{"compound": "triclinic CsGaH3 (cesium gallium hydride)", "space_group": "P-1, No. 2", "method": "DFT-r2SCAN", "bulk modulus B [GPa]": 11}
{"compound": "Rb2PdAu2", "space_group": "Cmce", "method": "r²SCAN+rVV10", "bulk modulus B [GPa]": 41}
{"compound": "rhombohedral CoAlO3 (cobalt aluminum oxide)", "space_group": "R32, No. 155", "method": "DFT-r2SCAN", "bulk modulus B [GPa]": 267}
{"compound": "monoclinic LaTh2Ru3 intermetallic", "space_group": "P2/c, No. 13", "method": "DFT-r2SCAN", "bulk modulus B [GPa]": 96}
{"compound": "tetragonal LuNiB4 (lutetium nickel boride)", "space_group": "I4/mmm, No. 139", "method": "DFT-r2SCAN", "bulk modulus B [GPa]": 201}
{"compound": "tetragonal MoSiO5", "space_group": "P4/n, No. 85", "method": "r²SCAN+U", "bulk modulus B [GPa]": 40}
{"compound": "tetragonal CaPd4Au8 intermetallic", "space_group": "I4/mmm, No. 139", "method": "DFT-r2SCAN", "bulk modulus B [GPa]": 127}
{"compound": "LiMg4RhF12", "space_group": "I41md", "method": "DFT-r2SCAN", "bulk modulus B [GPa]": 93}
{"compound": "defect pyrochlore TcPbO3", "method": "DFT-r2SCAN", "bulk modulus B [GPa]": 163}
{"compound": "monoclinic Pt2AgSeS2", "space_group": "C2/m, No. 12", "method": "r²SCAN+rVV10", "bulk modulus B [GPa]": 76}
{"compound": "rhombohedral Ga2Al7 intermetallic", "space_group": "R-3m, No. 166", "method": "DFT-r2SCAN", "bulk modulus B [GPa]": 85}
{"compound": "monoclinic SnSi2O5", "space_group": "P2_1/c, No. 14", "method": "DFT-r2SCAN", "bulk modulus B [GPa]": 21}